Computed values

| Formula | Case | Method | Remark | Hirshfeld (stockholder) charge of rhodium in the product [e] |
|---|---|---|---|---|
| gas-phase oxidative addition Rh(C2H4)Cp + H2O → RhH(C2H4)Cp(OH) | - | ωB97X-D3(BJ) | - | 0.41 |
| CH<sub>3</sub>OH oxidative addition at the rhodium center of Rh(acac)(CO) yielding RhH(CH<sub>3</sub>O)(acac)(CO) in the gas phase | acac: acetylacetonate | ωB97X-D3(BJ) | a species has a lower, rearranged form | 0.46 |
| the gas-phase oxidative addition Rh(MeCp) + HCl → RhH(MeCp)Cl | - | ωB97X-D3(BJ) | - | 0.30 |
| formation of RhHCl3I from RhCl3 and HI by gas-phase oxidative addition | - | ωB97X-D3(BJ) | a species has a lower, rearranged form | 0.37 |